Simulation summary

Sr$_{2}$Ir$_{2}$AlSi [P4mm, #99] by MACE-MPA-0 (machine-learned potential) -> mean atomic volume 24 A^3/atom
BiSb$_{3}$Te$_{4}$S$_{2}$ [Pm, #6] by MACE-MPA-0+D3(BJ) (machine-learned potential) -> B$_{0}$ 31 GPa
CsAuTeSe2 [C2/c] by r2SCAN+D3(BJ)-ATM -> mean atomic volume 34 A^3/atom
Ba2ZrPbO6 [I4/m] by r2SCAN+rVV10 (remark: without LO-TO splitting) -> highest phonon wavenumber at q = 0 (without LO–TO splitting) 746 cm-1